DFT results

Calculations on the reaction O-H* + MoO2Cl2 → O-MoO2Cl* + HCl at a full inhibitor layer of acetylacetone (enol) (bound by Hacac + OH* → C5H7O2* + H2O; 0.7 per nm²) on methylated amorphous SiO2 (a model of SiOCH), with 2.8 Si-CH3 and 1.4 OH per nm² (1.45 nm² cell, gas at 10 Pa) with transition-state theory on optB88-vdW//r²SCAN+rVV10 (remark: not checked against measurements; one patch of a glass that a learned potential made; the slab may have a lower form; with estimated vibrations) yield an Arrhenius activation energy Ea with the adsorbed state as initial state, T = 400 °C of 1.89 eV, a log10 of the surface reaction rate constant relative to the adsorbed state, k in s⁻¹, T = 400 °C of -1.8, a log10(k_−1/s⁻¹) for the reverse step at 400 °C of 4.7, a 400 °C desorption rate constant of the gaseous product, as log10(k/s⁻¹) of 12.5 and a lg of the reactive collision probability at the surface at 400 °C of -14.7.